compound & method & remark & index of refraction at 633 nm \\
\hline
melt-quenched amorphous (ZnO)$_{0.734}$(In$_2$O$_3$)$_{0.266}$ & r2SCAN with HSE06's shift & a learned potential made the glass & 2.174 \\
melt-quenched amorphous (ZnO)$_{0.656}$(SnO$_2$)$_{0.318}$(In$_2$O$_3$)$_{0.026}$ & r2SCAN with HSE06's shift & a learned potential made the glass & 2.087 \\